Calculated properties

| compound | method | longest C-C bond length in the adsorbate [angstrom] | largest Zr-I bond length inside the adsorbate [angstrom] |
|---|---|---|---|
| Zr(CH3C(CH2)CH3)I3 adsorbed on Al-terminated D023-ZrAl3(110) | rev-vdW-DF2 | 1.54 | 2.97 |